First-principles data

cyclo[C(CH2CH3)CH2CH2CH2CH]* on Ru(0001) / rev-vdW-DF2 / shortest interfacial H–Ru bond, adsorbate H to surface Ru 1.99 Å / shortest interfacial C–Ru bond, adsorbate C to surface Ru 2.19 Å / longest C-C bond length in the adsorbate 1.54 Å / d_C–H of the adsorbed species 1.15 Å